Simulation summary

Q: What does r2SCAN+rVV10 give for the reaction O-H* + MgCp2 → O-Mg(C5H5)* + CpH (first ligand exchange) on hydroxylated monoclinic HfO2(-111), with 2.3 terminal OH and 2.3 bridging OH per nm² (1.31 nm² cell) (remark: other bonds change too)?
A: The zero-point correction to the transition-state energy (relative to the separated reactants) is -0.12 eV and the zero-point correction to the reaction energy (from the separated reactants to the separated products) is -0.01 eV.

Q: What does r2SCAN+rVV10 give for the reaction Si-Si + HCl → Si-Cl + H-Si of one molecule with one Si-Si bond in amorphous SiOₓ with x = 1.75 (modelled as Si40O70) (at one 2.34 Å bond picked as typical, with the attacked Si bonded to 3 O and 1 Si, and the leaving Si to 3 O and 1 Si at angles of 102°, 115° and 120° to the bond) (remark: the glass is a bond-switching model; other bonds change too; the highest of 2 saddles)?
A: The zero-point correction to the transition-state energy (relative to the free gas and the empty glass) is 0.03 eV.

Task: estimate the r2SCAN+rVV10 result for the reaction Si-N + HBr → Si-Br + H-N of one molecule with one Si-N bond in Si52N56H16 model of Si-rich a-SiN:H with 13% hydrogen content (at one 1.74 Å bond picked for a low transition state and for a low product, with the attacked Si bonded to 2 N and 2 Si, and the leaving N to 1 H and 2 Si at angles of 113° and 138° to the bond) (remark: the glass is a bond-switching model; the attacked bond doesn't fully break).
Answer: zero-point correction to the transition-state energy (relative to the free gas and the empty glass) 0.01 eV and zero-point correction to the reaction energy (from the free gas and the empty glass) 0.18 eV

Q: What does r2SCAN+rVV10 give for the reaction Zr-O + NH3 → Zr-NH2 + H-O of one molecule with one Zr-O bond in amorphous ZrSiO4 (at one 1.99 Å bond picked as typical, with the attacked Zr bonded to 6 O, and the leaving O to 3 Zr at angles of 107° and 119° to the bond) (remark: a learned potential made the glass; other bonds change too; the attacked bond doesn't fully break)?
A: The zero-point correction to the transition-state energy (relative to the free gas and the empty glass) is 0.01 eV and the zero-point correction to the reaction energy (from the free gas and the empty glass) is 0.14 eV.